Calculated properties

r2SCAN run on hexagonal Mn3 Si1 Ta2 in #194, (10-10) face, thickness t = 4.2 Å finished: net magnetic moment μ = 1.51 μB per atom
rMS-RPBEl run on tetragonal Se1 Zr3 in #82, (110) face, thickness t = 7.8 Å finished: mean density of states in a window of roughly ±0.2 eV centred on EF = 0.995 states/eV per atom